Formula & Space group & Method & Formation enthalpy [eV per atom] \\
\hline
BiNbSbSe6 & P1 & r2SCAN+rVV10 & -0.48 \\
MgAu$_2$S$_2$ & I$\bar{4}$2d & r2SCAN+rVV10 & -0.59 \\
Rb3S2F & P63/m & r2SCAN+rVV10 & -1.70 \\
Mg6ReO8 & Fm-3m & r2SCAN & -2.63 \\
Cu$_3$TaO$_4$ & R$\bar{3}$ & r2SCAN & -1.54 \\
Pd$_2$InSb & Pmn2$_1$ & r2SCAN & -0.50 \\
BaNi$_2$TiO$_6$ & Cm & r2SCAN+U & -2.18 \\
Ti$_2$ReO$_6$ & P2$_1$/c & r2SCAN+U & -2.72 \\